Formula & Symmetry & Case & Theory & Remark & Result \\
\hline
CaYRhGa & Amm2 & (010) surface, 8.1 Å film & GGA-PBEsol & - & specific surface energy 1.00 J m-2 \\
WCu4 & Pm & neutral O interstitial, 30-atom cell & HSE & - & density of states within about 0.4 eV of the Fermi energy 0.350 states/eV per atom \\
tetragonal Co2HfSi2 & I4/mmm, tetragonal & point defect Ca_Hf, sublattice concentration 1/5 & r²SCAN & - & a 3.735 Å; unit cell dimension c 9.552 Å; avg. dopant–NN distance (16 neighbors) 2.976 Å; atomic volume change ΔΩ/Ω_0 1.962 % \\
orthorhombic K3Cu2O4 & Cmcm, orthorhombic & point defect V_K⁰ (6-fold site), 36-atom simulation cell & HSE & - & calculated highest occupied to lowest unoccupied eigenvalue gap 1.913 eV; net μ_spin per cell 3 Bohr magnetons; maximum atom-resolved spin moment 0.683 Bohr magnetons \\
orthorhombic strontium orthosilicate (Sr2SiO4) & Fddd, orthorhombic & (010) facet, 10.2 Å thick film & HSE & - & calculated direct band gap 3.929 eV \\
cubic ordered Rb0.5K0.5CuH2 & F-43m, cubic & - & AM05 & doubtful: the cell's symmetry or starting geometry may have kept it from a lower structure & bulk modulus K 38 GPa \\
orthorhombic CuAl5 & Pmmm, orthorhombic & (110) facet, 9.0 Å thick film & r²SCAN & doubtful & density of states within about 0.2 eV of the Fermi energy 0.445 states/eV per atom \\
monoclinic MnCu2Zn6 & C2/m, monoclinic & (010) facet, 7.6 Å thick film & GGA-PBEsol & not the ground state & magnetic moment per atom 0.37 μB/atom \\
monoclinic KGeF2Cl & P21/m, monoclinic & - & HSE & - & average volume per atom 23.8 Å³/atom \\
Cd4STe3 & Amm2 & Bi substituting for Te (site 2 of 2), 1 in 12 & GGA-PBEsol & - & substitution energy E_sub 1.92 eV \\
tetragonal W5As4 & I4/m, tetragonal & (110) facet, 20.3 Å thick film & optPBE-vdW & - & work function φ 4.31 eV \\
CrB-type NbB & Cmcm & Cl substituting for B, 1 in 14 & r²SCAN & - & a 3.309 Å; lattice parameter b 8.757 Å; unit cell dimension c 3.229 Å; avg. dopant–NN distance (2 neighbors) 2.367 Å; atomic volume change ΔΩ/Ω_0 2.440 % \\
rhombohedral Mg2La3Al7 & R-3m, rhombohedral & point defect V_La⁰ (20-fold site), 48-atom simulation cell & r²SCAN & - & density of states within about 0.4 eV of the Fermi energy 0.378 states/eV per atom \\
tetragonal MgLa2CoC & P4/mmm, tetragonal & point defect Al_Co, sublattice concentration 1/6 & GGA-PBEsol & - & density of states within about 0.4 eV of the Fermi energy 0.696 states/eV per atom \\
TaCo2Al & Fm-3m & Hg substituting for Al, 1 in 8 & HSE03 & - & density of states within about 0.4 eV of the Fermi energy 0.306 states/eV per atom; near-E_F spin polarization 16.10 %; net μ_spin per cell 15.51 Bohr magnetons; maximum atom-resolved spin moment 1.338 Bohr magnetons \\
hexagonal Fr2RbSb & P63/mmc, hexagonal & (0001) facet, 18.0 Å thick film & r2SCAN+D3(BJ) & - & electron affinity 1.52 eV \\
hexagonal LaCmCl6 & P-6, hexagonal & - & MS0 & - & average volume per atom 26.1 Å³/atom \\
rhombohedral LaOH & R-3m, rhombohedral & (11-20) facet, 6.0 Å thick film & HSE & - & calculated direct band gap 3.561 eV \\
orthorhombic AuCu2Zn & Pmm2, orthorhombic & - & vdW-DF-C09 & - & calculated E_gap 0.00 eV \\
orthorhombic zirconium monogermanide (ZrGe) & Pnma, orthorhombic & point defect Si_Ge, sublattice concentration 1/16 & DFT-LDA & - & density of states within about 0.4 eV of the Fermi energy 0.322 states/eV per atom \\
rhombohedral Na3InCl6 & R-3, rhombohedral & point defect V_Cl⁰, 30-atom simulation cell & HSE & - & calculated largest energy gap near the Fermi level 2.651 eV; calculated highest occupied to lowest unoccupied eigenvalue gap 1.230 eV; net μ_spin per cell 1 Bohr magnetons; maximum atom-resolved spin moment 0.388 Bohr magnetons \\
LaCr6S8 & R-3 & Se substituting for S (3-fold site), 1 in 16 & vdW-DF-cx & doubtful: it includes the strain energy of another functional's geometry & substitution energy E_sub 1.28 eV \\
YHBrI & - & neutral H vacancy in a sheet, 36-atom cell & vdW-DF2 & - & net μ_spin per cell 1 Bohr magnetons \\
tetragonal PtNi2Al3 & P4/mmm, tetragonal & point defect Ga_Al (14-fold site), sublattice concentration 1/12 & OFR2 & doubtful: it includes the strain energy of another functional's geometry & substitution energy E_sub 0.60 eV \\